Calculated properties

compound; symmetry; system; method; remark; result
AgAlSeS; I212121; -; r2SCAN; doubtful: it includes the strain energy of another functional's geometry; formation energy -0.82 eV atom⁻¹
Mg2SnSiN4; I-4; neutral Mg-site vacancy (site 2 of 2), relative to the pure elements, supercell of 32 atoms; SCAN; doubtful: it includes the strain energy of another functional's geometry; energy of formation 6.70 eV
quartz-type BeF2; P3_121; B-for-Be substitution, 1 of 9 replaced; r2SCAN; -; "computed widest gap in the density of states around E_F 8.614 eV; computed gap between the highest occupied and lowest unoccupied levels 0.000 eV"
Pb4Zn2SeTe5; Pm; P-for-Te substitution (site 4 of 5), 20% P substitution; HSE03; doubtful; "total spin moment m_s of the cell 0.333 μB; highest spin magnetic moment among all atomic sites 0.074 μB"
InGa2Se2S; Cm; atomically thin sheet, 1L; PBE; doubtful; electron affinity (EA) 3.79 eV
HfSeTe; P3m1; atomically thin sheet, N = 4 layers; PBE+D3(BJ); doubtful; work function Φ 4.75 eV
Li2Ga2TaVS8; C2/m; -; PBE; doubtful: it includes the strain energy of another functional's geometry; formation energy -0.87 eV atom⁻¹
Sc2BC2; I4/mmm; (110) surface plane, 4.7 Å thick film; PBE; -; work function Φ 3.05 eV
CoNiAs2; Pnnm; (001) surface, 5.4 Å film; PBE; -; "average nearest-neighbor distance 2.313 Å; slab thickness d between the centres of the outermost atoms 3.647 Å; minimum distance between any two atoms 2.270 Å"
Zr6CN5; C2/m; (100) surface, 9.7 Å film; PW91; -; density of states within about 0.2 eV of the Fermi energy 0.328 states/eV per atom
cuprite-type Ag2O; -; (111) surface plane, 5.4 Å thick film; HSE06; -; electron affinity (EA) 4.37 eV
Sn3SiGe3C; R3m; -; PBE; -; "G_VRH 30.33 GPa; E_VRH 77.96 GPa; highest Γ-point phonon frequency of the simulation cell 524.6 1/cm; mixing enthalpy with respect to P-43m Sn3SiGe4 and P-43m Sn3SiC4 163.7 meV/atom; Voigt-Reuss-Hill Poisson ratio ν_VRH 0.285; empirical Vickers hardness estimate 4.579 GPa"
hexagonal WC; -; B-for-C substitution, (0001)-oriented, in-plane biaxial strain of -3%, 1 of 18 sites doped; PET-OMAD-S (machine-learned potential); -; energy of substitution 0.30 eV
δ-TiH2; Fm-3m; (111) surface plane, 10.2 Å thick film; r2SCAN; -; density of states within about 0.2 eV of the Fermi energy 0.630 states/eV per atom
AgAlTe2; P3m1; (11-20) surface, 4.4 Å film; PBE; -; ionisation energy 5.55 eV
InGaAlN3; P3m1; -; PBE; doubtful; m_h* (harmonic average over directions) 0.356 m_e